Simulation summary

Within LDA, WMo$_2$VS$_8$ [Imm2] is found to have an average DOS within approximately ±0.4 eV of the Fermi level of 0.235 states/eV per atom.